Calculated properties

Si(100)-(2×1), with one H on each dimer atom, O atom (in CO2; bonded to C) of reacted CO2 (inserted into a surface Si-Si bond), coverage 0.85 per nm² by PBEsol ΔSCF on r²SCAN+rVV10 geometries (remark: other products may be lower; less sure, as electrons probably drifted into a level that the hole pulls down) => core-level O 1s binding energy (from the vacuum level of the adsorbate-free surface, calibrated to one measured line) 535.72 eV
Ru(0001), with a quarter layer of O in hcp hollows (2×2), surface O atom (bonded to 3 Ru, and to Al of the adsorbate; 0.1 Å above the adsorbate-free surface's top heavy atom) beside intact adsorbed AlEt3, coverage 0.99 per nm² by r²SCAN ΔSCF on r²SCAN+rVV10 geometries (remark: its lab check passed, but had no case like this) => core-level O 1s binding energy (from the Fermi level, calibrated to one measured line) 530.66 eV